Computed values

| crystal | space group | case | functional | result |
|---|---|---|---|---|
| face-centered cubic platinum | - | +1.2% [110]/[001] shear strain | DFT-PBEsol | nearest-neighbor distance averaged over all atoms 2.759 Å; shortest Pt nearest-neighbour distance 2.759 Å; largest Pt–ligand distance in the first coordination shell 2.782 Å |
| SrCuP | P6_3/mmc | in the unit cell of CaCuP | DFT-PBEsol | nearest-neighbor distance averaged over all atoms 2.537 Å; Sr-site bond length averaged over the 12 nearest neighbours 3.014 Å |
| zinc-blende Si0.5Ge0.5 | - | (001) in-plane biaxial strain of +1%, no out-of-plane cell relaxation | DFT-PBEsol | nearest-neighbor distance averaged over all atoms 2.414 Å; shortest Ge nearest-neighbour distance 2.414 Å; largest Ge–ligand distance in the first coordination shell 2.414 Å |
| boron nitride | F-43m | (111) in-plane biaxial strain of +1%, no out-of-plane cell relaxation | DFT-PBEsol | nearest-neighbor distance averaged over all atoms 1.563 Å; shortest B nearest-neighbour distance 1.563 Å; largest B–ligand distance in the first coordination shell 1.576 Å |